Simulation summary

At the HISS level, a boron substitutional on hafnium (BHf) in m-HfO2 (net spin 1 μB at charge 0 and 0 μB at charge -1) (remark: it has rearranged away from the named sites; such barriers missed their lab check, and real ones can be far lower) shows a classical capture barrier from the configuration-coordinate curves (electron capture at charge 0) of 2.08 eV and a Marcus capture barrier (electron capture at charge 0) of 2.40 eV.